Simulation summary

| compound | system | method | remark | E_th (thermochemical, 0 K) [eV] |
|---|---|---|---|---|
| the gas-phase ion-pair formation e⁻ + GeH2(AsH3) → GeH(AsH3)⁺ + H⁻ + e⁻ | - | CCSD(T)//ωB97X-D3(BJ) | not checked against measurements | 8.97 |
| the gas-phase dissociative ionization e⁻ + GeF2Cl → GeFCl⁺ + F + 2 e⁻ | - | r2SCAN-D4//ωB97X-D3(BJ) | not checked against measurements | 13.81 |
| gas-phase dissociative ionization e⁻ + HfF2(NMe2) → HfF2⁺ + NMe2 + 2 e⁻ | - | r2SCAN-D4//ωB97X-D3(BJ) | not checked against measurements | 11.52 |
| electron-induced loss of a singly charged fluorine cation from gas-phase ZrF₂(NH₂) leaving neutral ZrF(NH₂) and 2 free electrons | - | CCSD(T)//ωB97X-D3(BJ) | not checked against measurements; a ground state's spin is unsure | 24.40 |
| reaction C₂H₃Cl(g) + e⁻ → CHCl(g) + CH₂⁻(g) | parent molecule: chloroethylene | CCSD(T)//ωB97X-D3(BJ) | not checked against measurements; a ground state's spin is unsure; spin-contaminated | 6.40 |
| dissociative attachment process e + MoO₂H₂ → O⁻ + Mo(O)H₂ in the gas phase | - | ωB97M-V//ωB97X-D3(BJ) | not checked against measurements; unsure, as CCSD(T) disagrees | 4.81 |
| gas-phase DI channel e⁻ + VO(OH)₃ → 2e⁻ + V(OH)₃⁺ + O | - | r2SCAN-D4//ωB97X-D3(BJ) | not checked against measurements | 13.98 |
| gas-phase reaction e + TiF₃(NH₃) → NH₃⁺ + TiF₃ + 2e | - | CCSD(T)//ωB97X-D3(BJ) | not checked against measurements | 11.19 |